Crystal & Symmetry & Method & Remark & Magnetic moment [μB/atom] \\
\hline
Be$_{2}$Al$_{2}$Se$_{5}$ & C2 & r2SCAN+rVV10 & - & 0.0 \\
Rb2PtAu2 & Immm & r²SCAN & - & 0.0 \\
Gd3H2O2Cl2 & P-3m1 & GGA-PBE & - & 0.7 \\
WSBr & F-43m & r2SCAN+D4 & - & 0.0 \\
LiAlF4 & Cccm & HSE & - & 0.0 \\
monoclinic sodium antimony disulfide & - & r2SCAN+rVV10 & - & 0.0 \\
K$_{2}$CrMnAs$_{2}$ & Pccm & r²SCAN & - & 0.0 \\
Li$_{2}$SmErTe$_{4}$ & R-3m & optB86b-vdW & 4f moments left out & 0.0 \\